crystal, system, theory, remark, minimum eigenvalue of the total (electronic + ionic) dielectric tensor, intermediate principal static dielectric constant, static dielectric constant ε_s (largest principal component)
anatase TiO2 with 1 La for Ti and 1 interstitial Li in 8 formula units, "lowest arrangement found, stress-free, space group P1, the ideal anatase cell's axes a ≤ b, single domain at 0 K and fixed strain", DFT (LDA), "the same calculation in r2SCAN+rVV10 missed its lab check; the cell is polar, so this may be a frozen ferroelectric's response", 23.7, 34.8, 53.3
anatase TiO2 with 1 Ba for Ti and 1 O vacancy in 16 formula units, "lowest arrangement found, stress-free, space group P1, the ideal anatase cell's axes a ≤ b, single domain at 0 K and fixed strain", DFT-PBEsol, "the same calculation in r2SCAN+rVV10 missed its lab check; the anatase cell is partly reconstructed; functionals disagree on whether it's polar; the cell is polar, so this may be a frozen ferroelectric's response", 27.7, 55.1, 67.3
NdInO₃ in its perovskite form, "Pnma (No. 62), zero-stress lattice, pseudocubic setting a ≤ b ≤ c, mechanically clamped single domain at 0 K", DFT (LDA), -, 17.8, 20.8, 23.9
perovskite SrSnO3, "(111) film at -2% biaxial strain, space group P21/c, pseudocubic axes a ≤ b ≤ c, single domain at 0 K and fixed strain", DFT-PBEsol, not checked against measurements, 14.4, 15.4, 16.8